Task: estimate the r2SCAN+D3(BJ) result for a sheet of GeCrTe3 (R-3) (1 layer).
Answer: CBM effective mass 0.34 m_e

Q: What does PBE give for Si6Sn3GeC2 (#143) (remark: doubtful)?
A: The CBM effective mass is 0.35 m_e.

Task: estimate the LDA result for Ba2Sr2Hf3ZrO12 (#99).
Answer: CBM effective mass 0.46 m_e

Q: What does r2SCAN give for a two-dimensional crystal of BN (boron nitride) (#42) (4 layers thick)?
A: The CBM effective mass is 0.41 m_e.

Task: estimate the PBEsol result for BaPbSr2Sn4O12 (P4/mmm).
Answer: CBM effective mass 0.20 m_e

Task: estimate the mBJ result for HfSnSi2O8 (Imm2).
Answer: CBM effective mass 0.41 m_e

Task: estimate the PBE+D3 result for a two-dimensional crystal of ordered GaTe0.5Se0.5 (#186) (4 layers thick).
Answer: CBM effective mass 0.15 m_e

Q: What does PBEsol give for Mg3Zn3S2Se3Te (#6)?
A: The CBM effective mass is 0.16 m_e.

Q: What does r2SCAN give for Al3In5Ga2As10 (Pm)?
A: The CBM effective mass is 0.06 m_e.

Q: What does PBEsol+D3(BJ) give for a two-dimensional crystal of paraguanajuatite (bismuth triselenide) (2 layers thick)?
A: The CBM effective mass is 0.10 m_e.

Task: estimate the LDA result for Hf2SeS3 (Cm) (remark: doubtful).
Answer: CBM effective mass 0.48 m_e

Task: estimate the LDA result for ScInSi2O7 (#5).
Answer: CBM effective mass 0.54 m_e